Calculated properties

According to PBE0-D3(BJ)//ωB97X-D3(BJ), ReF₆ + AlH₃ → ReHF₅ + AlH₂F (gas-phase ligand exchange) (remark: not checked against measurements; strong spin-orbit coupling is left out) has a relative enthalpy of the transition state at 298 K, doublet path, step 2/2, versus separated reactants of -106.1 kJ/mol.